Computed values

amorphous InGaZnO4 of low density (5.24 g/cm³), In atom (bonded to 5 O; to 6 O without the defect; 3.37 Å from the defect) at an O vacancy holding one H (charge -1; as H on metal; the missing O was bonded to 2 In and 1 Ga; nearest metals In at 1.6 Å, In at 2.0 Å, In at 2.9 Å, In at 3.5 Å and Ga at 3.5 Å) by r²SCAN (remark: not checked against measurements; a learned potential made the glass; metals trap two of the electrons, and in HSE06 such forms are almost never as stable as charge +1; without the cell's charged background, about 0.2 eV higher per unit of positive charge; with the core hole its sign may differ) => In 1s BE shift (initial state only) vs. mean In BE of the defect-free film -0.01 eV, In 1s binding energy shift in the initial-state approximation, relative to the same atom without the defect -0.04 eV